According to rev-vdW-DF2, BN* on Al-terminated RuAl(100) has a shortest bond from adsorbate B to surface Al of 2.10 Å, a shortest bond from adsorbate B to surface Ru of 2.46 Å, a shortest bond from adsorbate N to surface Al of 1.93 Å and a B-N bond length within the adsorbate of 1.35 Å.
According to rev-vdW-DF2, BBB* on Al-terminated θ-CuAl2(001) has a shortest bond from adsorbate B to surface Al of 2.05 Å, a shortest bond from adsorbate B to surface Cu of 2.10 Å and a longest B-B bond length within the adsorbate of 1.62 Å.